Calculated properties

clean bixbyite In2O3(111) surface, etch step F2(g) → F (on 1 In and 1 O) + F (on 2 In), with the surface's In-O parted (F2 breaking its F-F bond), 1.78 nm² cell by HSE06-D3(BJ)//r²SCAN+rVV10 (remark: not checked against measurements) → adsorption energy before reaction (negative if bound) 0.12 eV, reaction energy (from the separated reactants to the product) -2.71 eV, energy of the same dissociation (from the separated reactants to its lowest product found, which may be bonded otherwise than in the equation) -2.98 eV
non-crystalline Al2O3 layer over a non-crystalline In3GaZn2O8 underlayer, O atom (bonded to 1 H at 0.99 Å, 1 Zn at 2.00 Å and 2 In at 2.17 to 2.18 Å; bonded to the added H; 7.3 Å into the amorphous In3GaZn2O8 from the interface) at interstitial H (charge +1; 6.8 Å into the amorphous In3GaZn2O8 from the interface) in a stack by HSE06 ΔSCF (remark: atoms' shifts narrowly missed their lab check; one small model of the interface) → core-level O 1s binding-energy shift (relative to the same atom without the defect) 2.57 eV
Ga vacancy near the pseudomorphic Al0.5Ga0.5N/GaN(0001) interface, 3.6 Å into the GaN from interface 1, the Ga face, (0001), of GaN against Al0.5Ga0.5N, at a site bonded to 4 N by HSE06 hybrid DFT (remark: one site in one model; the defect moves or rebonds away from this site; a broken-symmetry spin state; this method missed its lab check) → effective correlation energy U (charge +2) 0.02 eV, effective correlation energy U (charge +1) -0.24 eV
2H-MoS2 (space group P63/mmc), Ta on Mo's site next to interstitial H, 2H polytype, at the measured lattice, charge 0, atom: Ta with 1 H at 1.92 Å and 6 S at 2.42 to 2.47 Å, part of the defect by HSE06 ΔSCF on r²SCAN geometries (remark: such values missed their lab check, which had only other elements; the frozen core may make Ta's shifts 10 to 20% too large) → core-level Ta 4f binding-energy shift (relative to Ta on Mo's site at charge -1) 0.71 eV
α-cristobalite SiO2(101) with 4.9 single silanols per nm², reaction OH* + phenol → OPh* + H2O (surface group's replacement), 1.63 nm² cell by r²SCAN+rVV10 (remark: not checked against measurements) → activation barrier (from the adsorbed state) 1.51 eV, transition-state energy (relative to the separated reactants) 0.56 eV, reverse barrier (from the adsorbed products) 1.02 eV
bare (110)-oriented NiAl surface, ordered monolayer of the amine C8H19N (R-NH2 → RNH2*, R = octyl), 4.33 molecules per nm², 1 per cell by optB88-vdW on rev-vdW-DF2 geometries (remark: not checked against measurements) → reaction energy per molecule (from the uncoated surface and the gas, negative if favourable) -1.61 eV
pristine (0001) facet of Ti, ordered monolayer of the carboxylic acid C5H10O2 (R-COOH → RCOO* + ½ H2, R = butyl), 4.49 molecules per nm², 1 per cell by r²SCAN+rVV10 on rev-vdW-DF2 geometries (remark: this kind of calculation missed its lab check; r2SCAN+rVV10's magnetism here may be an artefact; such changes were mostly too negative; a carboxylate has bent over, and binds through its carbon too; without spin, though the layer may be magnetic) → change in work function on coating -1.70 eV
an extra Ge atom in amorphous ZrO2, charge +4, Fermi level at mid-gap, mean over cells' lowest sites by PBEsol on r²SCAN geometries (remark: not checked against measurements; a learned potential made the glass) → solution energy (against bulk Ge) -0.35 eV, solution energy (against a free Ge atom) -4.50 eV
amorphous In-Ga oxide (In:Ga = 1:5), O atom (neighbours Ga at 1.93 Å (which has 4 O), Ga at 1.99 Å (4 O), In at 2.19 Å (5 O), In at 2.36 Å (6 O); 2.33 Å from the defect) at an O vacancy holding one H (charge +1; as H on metal; the missing O was bonded to 1 In and 2 Ga; nearest metals Ga at 1.9 Å, Ga at 2.1 Å, In at 2.2 Å, Ga at 3.6 Å and Ga at 3.6 Å) by LAK on r²SCAN geometries (remark: such values missed their lab check; a learned potential made the glass) → quadrupole coupling C_Q of ¹⁷O 3.21 MHz, field-gradient asymmetry η 0.57
porous organosilicate glass (SiCOH) with two methyl groups to three Si (modelled as Si27C18O45H54), reaction Si-O + H2S → Si-SH + H-O of one molecule with one Si-O bond, at one 1.61 Å bond picked for a low transition state, with the attacked Si bonded to 4 O, and the leaving O to 2 Si at an angle of 146° to the bond by r²SCAN+rVV10 (remark: barely checked against measurements; the glass is a bond-switching model; probably about 0.2 eV too low, to judge by coupled cluster on molecules) → transition-state energy (relative to the free gas and the empty glass) 1.42 eV, activation barrier (from the molecule's lowest state beside the bond) 1.81 eV
a-InGaZnO (In:Ga:Zn = 3:1:1), O atom (bonded to 3 In and 1 Zn at 1.96 to 2.18 Å), defect-free, quenched sample 7 by LAK on r²SCAN geometries (remark: such values missed their lab check; a learned potential made the glass) → quadrupole coupling C_Q of ¹⁷O 1.35 MHz
gas-phase EI fragmentation AsCl2(NiPr2) + e⁻ → [NiPr2]⁺ (rearrangement ion) + AsCl2 + 2e⁻ by ωB97M-V//ωB97X-D3(BJ) (remark: not checked against measurements) → thermochemical threshold energy at 0 K 7.13 eV